Relaxed structures from a DFT study of interstitial W in Bi3SbTe6 (R-3m)

They can include metastable forms and reference structures, such as a clean host or a free molecule. Learned potentials proposed many of the starting structures, and made any amorphous part.

A periodic cell (Bi18Sb6Te36W, charge -1, atomic moments summing to 0.8 μB), relaxed in r2SCAN+rVV10 with forces of up to 0.11 eV/Å left:
61
Lattice="-4.3691 -2.5225 -10.4233 8.7383 5.045 -10.4233 0 -15.1351 0" pbc="T T T"
Sb 4.357 -7.592 -18.793
Bi 4.318 -0.031 -18.815
Te 4.34 -10.027 -17.086
Te 2.216 -6.304 -17.078
Te 4.382 -2.511 -17.026
Te 2.217 1.282 -16.935
Te 0.027 -12.895 -14.257
Te 1.949 -1.097 -14.255
Te 4.431 -12.575 -14.214
Te 2.264 -8.811 -14.175
Te 6.53 -8.754 -14.19
Te 0.002 -5.1 -14.229
Te 4.343 -5.053 -14.22
Te 6.607 -1.2 -14.176
Bi -2.205 -11.359 -12.516
Bi 2.25 -11.349 -12.473
Bi 0 -7.61 -12.479
Bi -2.129 -3.789 -12.486
Bi 2.17 -3.801 -12.516
Bi 6.515 -3.761 -12.478
Bi 4.403 0.057 -12.472
Bi 6.615 3.82 -12.474
Sb 4.4 -7.571 -12.412
Sb 0.048 0.029 -12.268
Te -4.323 -10.09 -10.461
Te 4.377 -10.051 -10.499
Te 2.207 -6.27 -10.461
Te 6.592 1.25 -10.499
Te 2.138 -13.898 -10.419
Te 0.025 -10.131 -10.414
Te -2.177 -6.281 -10.446
Te 6.58 -6.314 -10.448
Te -4.343 -2.508 -10.426
Te 4.347 -2.481 -10.413
Te -2.23 -13.851 -10.339
Te -0.001 -2.573 -10.34
Bi -0.053 -12.654 -8.388
Bi 6.501 -8.858 -8.391
Bi -2.176 -8.841 -8.377
Bi 2.216 -8.742 -8.413
Sb -0.026 -5.044 -8.373
Bi 4.361 -5.031 -8.377
Bi -2.188 -1.263 -8.355
Bi 2.124 -1.285 -8.389
Bi 6.644 -1.28 -8.416
Sb 4.265 2.461 -8.224
Te -2.262 -11.363 -6.654
Te 0.018 -7.539 -6.653
Te -2.145 -3.842 -6.667
Te 2.134 -3.842 -6.654
Te 2.121 -11.296 -6.592
Te 4.388 -7.559 -6.601
Te 4.386 -0.081 -6.59
Te 0 -0.002 -6.581
W 4.306 -12.647 -5.512
Te 2.318 1.332 -3.874
Te -0.05 -10.059 -3.806
Te 2.163 -6.325 -3.793
Te 0.051 -2.579 -3.768
Bi 0.027 -12.562 -2.064
Sb 0.01 -5.014 -1.99

A periodic cell (Bi18Sb6Te36W, charge -1, atomic moments summing to 2.3 μB), relaxed in r2SCAN+rVV10 with forces of up to 0.10 eV/Å left:
61
Lattice="-4.3691 -2.5225 -10.4233 8.7383 5.045 -10.4233 0 -15.1351 0" pbc="T T T"
Sb 4.358 -7.592 -18.81
Bi 4.327 -0.039 -18.805
Te 4.343 -10.02 -17.097
Te 2.243 -6.312 -17.107
Te 4.378 -2.529 -17.053
Te 2.238 1.293 -16.899
Te -0.007 -12.801 -14.264
Te 2.018 -1.177 -14.264
Te 4.465 -12.555 -14.237
Te 2.254 -8.81 -14.192
Te 6.532 -8.772 -14.175
Te 0.002 -5.11 -14.222
Te 4.339 -5.073 -14.205
Te 6.603 -1.211 -14.195
Bi 2.243 -11.358 -12.499
Bi -2.221 -11.342 -12.461
Bi -0.002 -7.62 -12.489
Bi -2.128 -3.796 -12.483
Bi 2.175 -3.821 -12.459
Bi 6.506 -3.757 -12.488
Bi 4.392 0.057 -12.5
Sb 4.389 -7.585 -12.414
Bi 6.61 3.816 -12.44
Sb 0.091 0.052 -12.3
Te 4.363 -10.064 -10.488
Te 2.205 -6.29 -10.454
Te 6.575 1.244 -10.488
Te -2.182 -13.857 -10.362
Te 0.021 -10.15 -10.428
Te -2.182 -6.289 -10.444
Te 6.569 -6.311 -10.446
Te -4.332 -2.501 -10.419
Te 0.015 -2.531 -10.36
Te 4.331 -2.471 -10.428
Te 2.145 1.239 -10.448
Bi 2.187 -8.775 -8.457
Bi 6.603 -1.285 -8.458
Bi -0.032 -12.652 -8.356
Bi -2.18 -8.846 -8.382
Bi 6.497 -8.844 -8.383
Sb -0.027 -5.042 -8.385
Bi 4.357 -5.032 -8.382
Bi -2.188 -1.263 -8.379
Bi 2.134 -1.271 -8.356
Sb 4.258 2.455 -8.203
Te 0.022 -7.516 -6.683
Te -2.139 -3.842 -6.674
Te -2.257 -11.369 -6.649
Te 4.366 -7.557 -6.629
Te 2.136 -3.839 -6.649
Te -0.015 -0.008 -6.564
Te 2.125 -11.279 -6.545
Te 4.402 -0.088 -6.548
W 4.36 2.517 -5.471
Te 2.304 1.327 -3.867
Te -0.062 -10.052 -3.798
Te 2.147 -6.321 -3.783
Te 0.037 -2.57 -3.756
Bi 0.018 -12.556 -2.059
Sb -0.007 -5.017 -1.994
Te 0.025 -7.557 -0.032

A periodic cell (Bi18Sb6Te36W, charge +1, atomic moments summing to 0.9 μB), relaxed in r2SCAN+rVV10:
61
Lattice="-4.3691 -2.5225 -10.4233 8.7383 5.045 -10.4233 0 -15.1351 0" pbc="T T T"
Sb 4.335 -7.552 -18.793
Bi 4.407 -0.033 -18.81
Te 4.341 -10.012 -17.076
Te 2.215 -6.294 -17.121
Te 4.375 -2.52 -17.069
Te 2.226 1.287 -16.994
Te 0.011 -12.827 -14.182
Te 4.443 -12.568 -14.249
Te 2.259 -8.804 -14.187
Te 6.527 -8.759 -14.206
Te -0.015 -5.12 -14.221
Te 4.324 -5.067 -14.216
Te 6.61 -1.21 -14.188
Te 2.001 -1.148 -14.181
Bi -2.256 -11.364 -12.491
Bi 2.303 -11.327 -12.456
Bi -0.001 -7.635 -12.479
Bi -2.148 -3.81 -12.489
Bi 2.139 -3.84 -12.492
Bi 6.493 -3.751 -12.478
Bi 4.449 0.093 -12.457
Bi 6.628 3.826 -12.497
Sb 4.381 -7.56 -12.447
Sb 0.079 0.045 -12.209
Te 4.385 -10.059 -10.514
Te -2.182 -6.295 -10.451
Te 2.193 -6.296 -10.468
Te 6.567 -6.31 -10.452
Te 6.589 1.259 -10.514
Te 0.013 -10.152 -10.435
Te -4.34 -2.506 -10.441
Te 4.325 -2.477 -10.436
Te 2.174 1.255 -10.404
Te -2.202 -13.867 -10.345
Te 0 -2.54 -10.343
Bi -0.061 -12.675 -8.385
Bi -2.183 -8.854 -8.411
Bi 2.224 -8.817 -8.432
Bi 6.543 -8.78 -8.385
Sb -0.004 -5.083 -8.375
Bi 4.348 -5.031 -8.412
Bi -2.195 -1.268 -8.351
Bi 2.105 -1.282 -8.383
Bi 6.584 -1.231 -8.433
Sb 4.324 2.495 -8.157
Te -2.272 -11.367 -6.669
Te 0.025 -7.545 -6.698
Te 2.124 -3.852 -6.671
Te -2.13 -3.847 -6.658
Te 4.372 -7.564 -6.646
Te -0.016 -0.012 -6.577
Te 2.103 -11.288 -6.527
Te 4.385 -0.104 -6.521
W 4.362 2.519 -5.455
Te -0.075 -10.06 -3.799
Te 2.145 -6.336 -3.791
Te 0.049 -2.578 -3.785
Te 2.326 1.341 -3.814
Bi -0.005 -12.567 -2.069
Sb 0.011 -5.037 -2.026
Te 0.012 -7.566 -0.044

A periodic cell (Bi18Sb6Te36W, charge +1, atomic moments summing to 2.5 μB), relaxed in r2SCAN+rVV10:
61
Lattice="-4.3691 -2.5225 -10.4233 8.7383 5.045 -10.4233 0 -15.1351 0" pbc="T T T"
Sb 4.354 -7.571 -18.798
Bi 4.391 -0.064 -18.846
Te 4.35 -10.017 -17.093
Te 2.245 -6.306 -17.124
Te 4.391 -2.527 -17.057
Te 2.228 -13.846 -17.007
Te 0.005 -12.799 -14.203
Te 2.259 -8.821 -14.182
Te 6.518 -8.769 -14.187
Te 0.004 -5.105 -14.221
Te 4.343 -5.08 -14.192
Te 2.024 -1.166 -14.201
Te 6.598 -1.202 -14.181
Te 4.435 2.562 -14.235
Bi 2.268 -11.352 -12.471
Bi -2.236 -11.337 -12.486
Bi 0.013 -7.635 -12.486
Bi -2.136 -3.831 -12.474
Bi 2.174 -3.837 -12.486
Bi 6.501 -3.739 -12.485
Bi 4.41 0.074 -12.471
Bi 6.618 3.821 -12.473
Sb 4.385 -7.594 -12.423
Sb 0.058 0.034 -12.242
Te 4.381 -10.064 -10.479
Te 6.581 1.257 -10.479
Te -2.188 -13.864 -10.384
Te 0.02 -10.129 -10.423
Te -2.183 -6.292 -10.437
Te 2.192 -6.301 -10.444
Te 6.565 -6.312 -10.437
Te -4.346 -2.508 -10.433
Te 0.008 -2.531 -10.385
Te 4.347 -2.484 -10.423
Te 2.152 1.244 -10.43
Bi -0.058 -12.674 -8.382
Bi -2.17 -8.859 -8.396
Bi 2.217 -8.758 -8.443
Bi 6.509 -8.775 -8.42
Sb -0.01 -5.056 -8.376
Bi 4.349 -5.017 -8.395
Bi -2.203 -1.274 -8.36
Bi 2.102 -1.281 -8.382
Bi 6.632 -1.268 -8.443
Sb 4.295 -12.654 -8.202
Te -2.247 -11.377 -6.663
Te 0.031 -7.515 -6.702
Te -2.134 -3.841 -6.672
Te 2.13 -3.824 -6.662
Te 2.122 -11.3 -6.556
Te 4.374 -7.544 -6.633
Te 4.379 -0.078 -6.56
Te -0.024 -0.015 -6.584
W 4.339 2.505 -5.444
Te -0.052 -10.056 -3.796
Te 2.141 -6.315 -3.767
Te 0.034 -2.58 -3.766
Te 2.285 1.317 -3.81
Bi -0.016 -12.548 -2.052
Sb -0.015 -5.016 -2
Te 0.008 -7.564 -0.021

A periodic cell (Bi18Sb6Te36W, charge +3, atomic moments summing to 2.5 μB), relaxed in r2SCAN+rVV10:
61
Lattice="-4.3691 -2.5225 -10.4233 8.7383 5.045 -10.4233 0 -15.1351 0" pbc="T T T"
Sb 4.334 -7.537 -18.77
Bi 4.452 -0.062 -18.827
Te 4.336 -10.015 -17.063
Te 2.232 -6.287 -17.098
Te 4.396 -2.531 -17.056
Te 2.085 1.205 -17.137
Te 4.418 2.551 -14.279
Te 2.252 -8.8 -14.195
Te 6.512 -8.761 -14.21
Te -0.005 -5.079 -14.223
Te 4.33 -5.078 -14.178
Te 6.612 -1.217 -14.195
Te 0.02 -12.755 -14.142
Te 2.071 -1.173 -14.141
Bi 2.325 -11.323 -12.451
Bi 0.031 -7.622 -12.471
Sb 4.365 -7.524 -12.498
Bi -2.167 -3.881 -12.45
Bi 6.524 -3.73 -12.474
Bi 6.61 3.817 -12.523
Bi -2.255 -11.376 -12.448
Bi 2.128 -3.831 -12.449
Bi 4.464 0.108 -12.449
Sb 0.02 0.013 -12.243
Te 4.381 -10.079 -10.488
Te 6.57 1.268 -10.487
Te -2.202 -13.875 -10.359
Te 0.022 -10.129 -10.427
Te -2.181 -6.309 -10.425
Te 2.185 -6.304 -10.427
Te 6.552 -6.302 -10.426
Te -0.009 -2.538 -10.358
Te 4.348 -2.484 -10.427
Te 2.185 1.262 -10.42
Sb 4.348 -12.623 -8.567
Bi -0.091 -12.718 -8.395
Bi -2.154 -8.88 -8.379
Bi 2.241 -8.773 -8.419
Bi 6.539 -8.724 -8.404
Bi 4.339 -4.993 -8.378
Bi 2.049 -1.289 -8.398
Bi 6.628 -1.238 -8.418
Sb 0.007 -5.09 -8.348
Bi -2.235 -1.291 -8.327
Te -2.245 -11.392 -6.652
Te 2.276 -11.419 -6.695
Te 0.04 -7.536 -6.675
Te 2.119 -3.815 -6.652
Te 4.354 0.114 -6.694
Te 4.373 -7.538 -6.63
Te -2.138 -3.851 -6.639
Te -0.045 -0.028 -6.568
W 4.368 2.521 -5.237
Te -0.029 -10.081 -3.8
Te 2.137 -6.324 -3.755
Te 0.036 -2.596 -3.786
Te 2.3 1.329 -3.708
Sb 0.037 -5.073 -2.073
Bi -0.077 -12.55 -2.023
Te 0.001 -7.568 -0.004
Te 0.002 0.001 -0.003

A periodic cell (Bi18Sb6Te36W, charge +5, atomic moments summing to 0.9 μB), relaxed in r2SCAN+rVV10 with forces of up to 0.14 eV/Å left:
61
Lattice="-4.3691 -2.5225 -10.4233 8.7383 5.045 -10.4233 0 -15.1351 0" pbc="T T T"
Bi 4.488 -0.079 -18.853
Sb 4.315 -7.538 -18.764
Te 4.345 -10.016 -17.06
Te 2.233 -6.312 -17.072
Te 4.393 -2.55 -17.072
Te 2.101 1.21 -17.046
Te 4.434 2.557 -14.255
Te 0.044 -12.847 -14.159
Te 2.266 -8.841 -14.195
Te 6.511 -8.799 -14.208
Te -0.018 -5.09 -14.241
Te 4.343 -5.119 -14.183
Te 6.586 -1.229 -14.203
Te 2.013 -1.119 -14.149
Bi -2.23 -11.399 -12.506
Bi 0.042 -7.631 -12.515
Sb 4.372 -7.54 -12.502
Bi 2.118 -3.772 -12.536
Bi 6.482 -3.722 -12.463
Bi 4.436 0.087 -12.496
Bi 6.632 3.812 -12.506
Bi 2.359 -11.309 -12.404
Bi -2.164 -3.912 -12.416
Sb 0.062 -0.012 -12.14
Te 0.001 -10.139 -10.452
Te 6.592 1.226 -10.456
Te -2.225 -13.878 -10.363
Te 4.388 -10.121 -10.428
Te -2.183 -6.309 -10.433
Te 2.179 -6.284 -10.438
Te 6.564 -6.321 -10.427
Te -4.34 -2.522 -10.431
Te 0.032 -2.534 -10.364
Te 4.362 -2.532 -10.447
Te 8.73 -2.528 -10.424
Te 2.241 1.274 -10.304
Sb 4.489 2.429 -8.59
Bi -0.144 -12.728 -8.456
Bi 2.198 -8.665 -8.523
Bi -2.167 -8.903 -8.37
Bi 6.547 -8.684 -8.397
Bi 6.655 -1.284 -8.443
Sb 0.011 -5.071 -8.315
Bi 4.344 -4.985 -8.348
Bi -2.232 -1.296 -8.319
Bi 2.065 -1.261 -8.326
Te -2.249 -11.413 -6.659
Te 0.03 -7.516 -6.698
Te -0.046 -15.142 -6.569
Te 4.344 -7.574 -6.65
Te -2.134 -3.848 -6.637
Te 2.128 -3.826 -6.621
Te 4.359 0.126 -6.608
Te 2.047 -11.302 -6.49
W 4.15 -12.421 -5.556
Te -0.002 -10.089 -3.839
Te 2.124 -6.326 -3.782
Te 0.037 -2.585 -3.778
Te 2.469 1.417 -3.639
Bi -0.08 -12.549 -2.055
Sb 0.039 -5.081 -2.113

A periodic cell (Bi18Sb6Te36W, charge +6), relaxed in r2SCAN+rVV10:
61
Lattice="-4.3691 -2.5225 -10.4233 8.7383 5.045 -10.4233 0 -15.1351 0" pbc="T T T"
Bi 4.514 -0.08 -18.884
Sb 4.325 -7.511 -18.745
Te 4.336 -10.012 -17.072
Te 4.413 -2.525 -17.067
Te 2.244 -6.296 -17.049
Te 2.172 1.241 -16.952
Te 4.376 -12.586 -14.306
Te 2.261 -8.822 -14.207
Te 6.514 -8.794 -14.228
Te 0 -5.087 -14.236
Te 4.354 -5.102 -14.198
Te 6.596 -1.222 -14.23
Te 0.016 -12.894 -14.064
Te 1.955 -1.158 -14.135
Bi 4.398 0.069 -12.557
Bi 6.619 -11.305 -12.518
Bi 0.056 -7.622 -12.505
Sb 4.376 -7.541 -12.513
Bi 2.146 -3.846 -12.49
Bi 6.488 -3.703 -12.486
Bi -2.309 -11.33 -12.39
Bi 2.341 -11.288 -12.426
Bi -2.175 -3.931 -12.441
Sb -0.024 -0.145 -12.122
Te 4.386 -10.088 -10.472
Te 0.021 -10.136 -10.429
Te -2.172 -6.308 -10.427
Te 2.197 -6.296 -10.428
Te 6.583 -6.309 -10.432
Te 4.378 -2.512 -10.439
Te 8.718 -2.512 -10.409
Te 2.186 1.232 -10.384
Te 6.514 1.249 -10.437
Te -2.233 -13.893 -10.342
Te 0.02 -2.566 -10.338
Sb 4.318 2.362 -8.739
Bi -0.158 -12.731 -8.462
Bi 2.25 -8.704 -8.473
Bi 6.568 -8.644 -8.45
Bi -2.156 -8.898 -8.363
Bi 4.373 -4.963 -8.353
Bi 6.608 -1.222 -8.364
Sb 0.033 -5.118 -8.266
Bi -2.24 -1.301 -8.305
Bi 2.056 -1.294 -8.323
Te -2.23 -11.403 -6.652
Te 4.389 -7.555 -6.657
Te 0.054 -7.545 -6.67
Te -0.064 -15.16 -6.573
Te 2.205 -11.373 -6.564
Te -2.14 -3.865 -6.641
Te 2.14 -3.819 -6.604
Te 4.345 0.194 -6.643
W 4.369 -12.301 -5.468
Te 0.016 -10.06 -3.822
Te 0.019 -2.581 -3.793
Te 2.098 -6.301 -3.739
Te 2.457 1.382 -3.706
Bi -0.063 -12.55 -2.111
Sb 0.015 -5.065 -2.123
Te 0.001 -0.017 -0.047

A periodic cell (Bi18Sb6Te36W, charge +6), relaxed in r2SCAN+rVV10 with forces of up to 0.15 eV/Å left:
61
Lattice="-4.3691 -2.5225 -10.4233 8.7383 5.045 -10.4233 0 -15.1351 0" pbc="T T T"
Te 4.327 -12.632 -20.793
Bi 4.195 0.039 -18.997
Sb 4.31 -7.583 -18.719
Te 2.114 1.184 -17.051
Te 4.377 -10.034 -17.049
Te 2.229 -6.32 -17.042
Te 4.357 -2.53 -16.799
Te -0.018 -5.054 -14.26
Te -0.032 -12.669 -14.194
Te 4.333 -12.628 -14.197
Te 2.229 -8.81 -14.225
Te 6.493 -8.827 -14.196
Te 4.352 -5.143 -14.169
Te 2.087 -1.226 -14.169
Te 6.621 -1.208 -13.799
Bi 2.127 -3.817 -12.574
Sb -0.076 -15.059 -12.507
Bi -2.207 -11.279 -12.528
Bi 2.195 -11.343 -12.519
Sb 4.397 -7.662 -12.504
Bi 0.075 -7.561 -12.478
Bi -2.145 -3.725 -12.479
Bi 6.605 3.732 -12.531
Bi 6.5 -4.07 -12.336
Bi 4.084 0.1 -12.327
Te -2.19 -13.886 -10.381
Te 2.081 -13.832 -10.398
Te -0.043 -10.116 -10.367
Te 4.356 -10.089 -10.383
Te 6.537 -6.403 -10.408
Te -2.142 -6.285 -10.397
Te 2.217 -6.282 -10.42
Te 8.722 -2.55 -10.403
Te 0.041 -2.523 -10.401
Te 6.521 1.263 -10.409
Te 4.363 -2.523 -10.345
Bi -2.241 -9.004 -8.567
Sb 0.28 -4.884 -8.637
Bi -2.192 -16.177 -8.497
Bi 2.366 -8.94 -8.504
Bi 6.38 -1.358 -8.538
Bi 4.425 -5.105 -8.299
Bi 2.16 -1.179 -8.295
Sb 4.327 2.484 -8.298
Bi -0.053 -12.588 -8.24
Bi 6.548 -8.881 -8.244
Te 2.163 -3.796 -6.688
Te -0.046 -15.156 -6.554
Te -2.294 -11.376 -6.624
Te 2.239 -11.369 -6.629
Te 4.327 -7.598 -6.559
Te -2.075 -3.904 -6.59
Te 4.377 0.051 -6.618
Te -0.053 -7.456 -6.543
W -2.209 -6.326 -5.874
Te 2.226 -13.844 -3.8
Te -0.031 -10.118 -3.774
Te 2.129 -6.233 -3.734
Te 0.036 -2.607 -3.733
Bi 0.008 -12.609 -2.096
Sb 0.262 -4.895 -1.824

A periodic cell (Bi18Sb6Te36W, charge +5, atomic moments summing to 0.9 μB), relaxed in r2SCAN+rVV10 with forces of up to 0.12 eV/Å left:
61
Lattice="-4.3691 -2.5225 -10.4233 8.7383 5.045 -10.4233 0 -15.1351 0" pbc="T T T"
Sb 4.378 -7.377 -19.029
Bi 4.277 0.009 -18.705
Te 2.078 -13.913 -17.071
Te 2.289 -6.366 -17.134
Te 4.237 -10.007 -16.997
Te 4.371 -2.524 -16.97
W 6.229 -11.131 -15.894
Te -0.017 -5.045 -14.282
Te 0.026 -12.673 -14.223
Te 6.558 -8.974 -14.182
Te 2.248 -8.832 -14.248
Te 4.392 -5.185 -14.244
Te 6.58 -1.253 -14.209
Te 2.189 -1.229 -14.204
Te 4.529 2.593 -14.174
Bi -2.19 -11.318 -12.558
Sb 4.336 -7.649 -12.56
Bi 2.236 -3.844 -12.587
Bi 2.128 -11.307 -12.483
Bi -0.1 -7.497 -12.499
Bi 6.598 -3.864 -12.547
Bi -2.11 -3.727 -12.502
Sb 0.087 0.022 -12.531
Bi 4.4 -0.123 -12.376
Bi 6.593 3.721 -12.2
Te -2.158 -13.84 -10.514
Te 6.546 -6.351 -10.487
Te -2.187 -6.327 -10.49
Te 0.075 -2.566 -10.5
Te 0.004 -10.118 -10.423
Te 4.323 -10.104 -10.385
Te 2.16 -6.307 -10.412
Te -4.339 -2.53 -10.369
Te 4.365 -2.523 -10.423
Te 8.727 -2.528 -10.424
Te 6.609 1.22 -10.352
Te 2.216 1.265 -10.437
Bi -2.066 -1.336 -8.666
Bi 6.389 -8.948 -8.481
Sb 0.144 -5.089 -8.538
Bi -0.01 -12.511 -8.388
Bi 4.416 -5.145 -8.367
Bi 2.265 -1.328 -8.43
Sb 4.302 2.452 -8.384
Bi 2.134 -8.817 -8.331
Bi -2.206 -8.734 -8.35
Bi 6.566 -1.279 -8.291
Te -2.268 -11.377 -6.745
Te 2.212 -11.407 -6.655
Te 0.003 -7.465 -6.664
Te 2.159 -3.853 -6.738
Te 4.361 -7.617 -6.605
Te -2.164 -3.606 -6.626
Te 4.34 0.035 -6.643
Te -0.12 -0.07 -6.539
Te 0.023 -10.127 -3.852
Te 2.103 -6.248 -3.818
Te -0.073 -2.499 -3.764
Te 2.305 1.32 -3.792
Sb -0.048 -5.016 -2.145
Bi 0.18 -12.544 -1.977

A periodic cell (Bi18Sb6Te36W, charge +4, atomic moments summing to 1.8 μB), relaxed in r2SCAN+rVV10:
61
Lattice="-4.3691 -2.5225 -10.4233 8.7383 5.045 -10.4233 0 -15.1351 0" pbc="T T T"
Bi 4.398 -0.003 -19.053
Sb 4.339 -7.48 -18.823
Te 4.377 -9.999 -17.109
Te 2.252 -6.326 -17.079
Te 2.249 1.153 -17.105
Te 4.338 -2.429 -17.034
W 4.333 0.048 -15.649
Te 0.061 -5.037 -14.277
Te -0.032 -12.674 -14.166
Te 2.273 -8.871 -14.207
Te 6.495 -8.819 -14.194
Te 4.356 -5.145 -14.16
Te 6.481 -1.141 -14.196
Te 4.407 2.433 -14.209
Te 2.235 -1.163 -14.143
Bi 0.061 -7.6 -12.559
Bi -2.236 -11.297 -12.477
Sb 4.41 -7.648 -12.476
Bi 2.189 -3.857 -12.454
Bi 6.502 -3.802 -12.473
Bi -2.094 -3.749 -12.535
Sb -0.111 -15.06 -12.425
Bi 2.134 -11.378 -12.444
Bi 6.684 3.802 -12.416
Bi 4.362 -0.024 -12.214
Te -2.171 -6.334 -10.553
Te -2.174 -13.885 -10.443
Te -0.006 -10.088 -10.422
Te 4.391 -10.128 -10.429
Te 2.171 -6.292 -10.408
Te 6.552 -6.3 -10.429
Te 0.001 -2.523 -10.428
Te 8.712 -2.504 -10.417
Te 6.555 1.255 -10.42
Te 2.167 -13.855 -10.31
Te 4.364 -2.546 -10.342
Sb 0.123 -5.117 -8.473
Sb 4.238 2.403 -8.45
Bi -2.191 -16.325 -8.363
Bi 2.228 -8.891 -8.362
Bi -2.135 -8.799 -8.407
Bi 6.613 -8.778 -8.418
Bi 6.443 -1.265 -8.387
Bi -0.067 -12.585 -8.297
Bi 4.394 -5.129 -8.31
Bi 2.105 -1.301 -8.318
Te 2.241 -11.404 -6.65
Te 0.038 -7.503 -6.7
Te -2.241 -3.869 -6.702
Te 2.097 -3.877 -6.666
Te -0.052 -15.145 -6.564
Te -2.279 -11.31 -6.648
Te 4.414 -7.628 -6.601
Te 4.319 0.041 -6.633
Te 2.265 -13.787 -3.776
Te -0.041 -10.03 -3.844
Te 2.128 -6.261 -3.786
Te 0.044 -2.561 -3.79
Bi -0.014 -12.523 -2.113
Sb 0.115 -4.934 -2.022
Te 0.021 -15.111 -0.081

A periodic cell (Bi18Sb6Te36W, charge +3, atomic moments summing to 2.5 μB), relaxed in r2SCAN+rVV10:
61
Lattice="-4.3691 -2.5225 -10.4233 8.7383 5.045 -10.4233 0 -15.1351 0" pbc="T T T"
Sb 4.211 -7.623 -18.86
Bi 4.403 0.027 -18.862
Te 4.346 -10.033 -17.082
Te 2.196 -6.377 -17.07
Te 4.41 -2.58 -17.054
Te 2.163 1.162 -17.097
W 6.54 -3.807 -15.626
Te 0.028 -5.011 -14.277
Te 4.388 2.459 -14.256
Te -0.016 -12.685 -14.204
Te 2.289 -8.814 -14.201
Te 6.477 -8.843 -14.165
Te 4.441 -5.074 -14.189
Te 6.601 -1.35 -14.19
Te 2.083 -1.236 -14.172
Sb -0.051 -15.073 -12.471
Bi 2.229 -11.408 -12.524
Bi 0.059 -7.531 -12.533
Bi 2.134 -3.752 -12.471
Bi -2.183 -3.74 -12.541
Bi 4.312 -0.036 -12.482
Bi 6.569 3.707 -12.48
Bi -2.129 -11.276 -12.45
Sb 4.372 -7.703 -12.417
Bi 6.56 -3.791 -12.288
Te 0.014 -10.105 -10.506
Te -2.2 -6.298 -10.543
Te -2.204 -13.852 -10.444
Te 4.356 -10.082 -10.448
Te 2.181 -6.32 -10.437
Te 0.001 -2.553 -10.414
Te 4.353 -2.531 -10.371
Te 2.178 1.248 -10.439
Te 6.565 1.214 -10.435
Te 8.73 5.035 -10.431
Te 6.558 -6.339 -10.333
Bi -2.206 -8.84 -8.581
Bi -2.218 -16.335 -8.387
Bi 0.048 -12.603 -8.409
Bi 2.218 -8.878 -8.382
Sb -0.017 -4.931 -8.448
Bi 6.493 -1.356 -8.408
Sb 4.406 2.444 -8.402
Bi 6.534 -8.89 -8.325
Bi 4.293 -5.102 -8.348
Bi 2.128 -1.224 -8.341
Te 2.275 -11.404 -6.703
Te -2.245 -11.282 -6.685
Te -0.095 -7.572 -6.676
Te -2.122 -3.788 -6.713
Te 2.067 -3.822 -6.668
Te 4.375 0.052 -6.664
Te -0.028 -15.094 -6.614
Te 4.33 -7.615 -6.587
Te 2.192 -13.798 -3.777
Te -0.032 -10.06 -3.834
Te 2.165 -6.265 -3.805
Te 0.008 -2.599 -3.783
Bi -0.052 -12.636 -2.043
Sb 0.147 -5.01 -2.01
Te -0.006 -7.579 -0.014

A periodic cell (Bi18Sb6Te36W, charge -1, atomic moments summing to 0.7 μB), relaxed in r2SCAN+rVV10 with forces of up to 0.11 eV/Å left:
61
Lattice="-4.3691 -2.5225 -10.4233 8.7383 5.045 -10.4233 0 -15.1351 0" pbc="T T T"
Sb 4.366 -7.589 -18.866
Bi 4.305 -0.052 -18.796
Te 2.159 -13.866 -17.091
Te 4.362 -10.003 -17.143
Te 2.243 -6.389 -17.02
Te 4.43 -2.506 -16.985
Te 4.418 -12.561 -14.358
Te 4.386 -4.972 -14.26
Te 2.131 -1.236 -14.286
Te 6.675 -1.214 -14.293
Te 0.082 -12.725 -14.244
Te 2.231 -8.831 -14.158
Te 6.501 -8.773 -14.17
Te 0.017 -5.114 -14.214
Bi 4.442 0.046 -12.669
Sb 0.006 -0.023 -12.553
Bi -2.182 -11.364 -12.502
Bi 2.235 -11.405 -12.508
Bi -2.175 -3.798 -12.478
Bi 2.198 -3.774 -12.543
Bi 6.547 -3.739 -12.519
Bi 6.556 3.783 -12.533
Bi 0.03 -7.59 -12.393
Sb 4.376 -7.592 -12.447
Te -4.226 -10.13 -10.584
Te 4.395 -9.921 -10.6
Te -0.094 -2.586 -10.556
Te -2.149 -13.876 -10.423
Te 0.047 -10.164 -10.425
Te -2.203 -6.318 -10.43
Te 2.201 -6.278 -10.415
Te 6.524 -6.231 -10.433
Te 4.384 -2.359 -10.383
Te 2.313 1.197 -10.401
Te 6.454 1.195 -10.436
Te 8.714 5.03 -10.434
W 4.381 0.063 -8.684
Sb 4.304 -12.389 -8.426
Bi -2.191 -8.853 -8.407
Bi 2.179 -8.837 -8.411
Bi 6.526 -8.808 -8.42
Sb -0.035 -5.084 -8.443
Bi 1.959 -1.365 -8.353
Bi 6.762 -1.409 -8.376
Bi -2.203 -1.274 -8.411
Bi 0.016 -12.656 -8.314
Bi 4.35 -5.018 -8.313
Te -2.246 -11.398 -6.687
Te 0.02 -7.537 -6.711
Te -2.167 -3.834 -6.727
Te 2.192 -11.36 -6.589
Te 4.352 -7.572 -6.628
Te 2.106 -3.873 -6.606
Te -0.084 -15.125 -6.517
Te 4.345 -0.027 -6.168
Te -0.025 -10.091 -3.805
Te 2.168 -6.286 -3.766
Te -0.029 -2.604 -3.838
Te 2.182 -13.81 -3.747
Sb 0.035 -5.062 -2.114
Bi -0.023 -12.572 -1.97
